Simulation summary

Mg$_5$Zn$_4$Al$_4$ in I4/m by r²SCAN => lattice constant a 10.79 Å, lattice constant c 4.037 Å, density 3.470 g/cm³, mean distance to the nearest neighbour 2.666 Å, shortest distance between two atoms 2.584 Å